Simulation summary

| crystal | symmetry | method | remark | formation energy [eV atom⁻¹] |
|---|---|---|---|---|
| Sc₂Rh₆B | Fm3̄m | LAK | doubtful: it includes the strain energy of another functional's geometry | -0.77 |
| Tl₂Rb₂TeSe | C2/c | vdW-DF | doubtful: it includes the strain energy of another functional's geometry | -0.77 |
| HfPdNiAl | P63mc | DFT-LDA | - | -0.75 |
| BaLaNSe | Pca21 | r²SCAN | - | -1.87 |
| Pd3Au2AgIn2 | R3m | optB88-vdW | doubtful: it includes the strain energy of another functional's geometry | -0.27 |
| Zr4RuAu | P4/mmm | DFT-LDA | doubtful: it includes the strain energy of another functional's geometry | -0.41 |
| RbLiZnS₂ | I4̄m2 | PET-MAD-S 1.6 (machine-learned potential) | - | -1.36 |
| HfRu₅Si₄ | P4/mmm | DFT-LDA | - | -0.68 |
| Ti₂Mn₃Al | Cmmm | PET-OMat-S (machine-learned potential) | - | -0.33 |
| ScCo2TaO6 | R3 | GGA-PBEsol | - | -2.18 |
| VFeCo₆ | P6̄m2 | WC | doubtful: it includes the strain energy of another functional's geometry | -0.06 |
| Cu₂HgSiS₂Te₂ | Fmm2 | SG4 | - | -0.18 |